Calculations on a surface Hf atom (bonded to 7 O; 1.9 Å below the adsorbate-free surface's top heavy atom) beside reacted F2 (split into 2 × F (on Hf)) on hydroxylated monoclinic HfO₂ (-111) facet with 2.3 terminal OH and 2.3 μ-OH groups per nm² (coverage = 0.76/nm2) with r2SCAN ΔSCF on r2SCAN+rVV10 geometries (remark: its lab check passed, but had no case like this; its calibration, in a metal, may not carry over; other products may be lower; less sure for a transition metal in a compound) yield a Hf 4f7/2 binding energy (referenced to the vacuum level of the adsorbate-free surface, calibrated to one measured line) of 21.59 eV.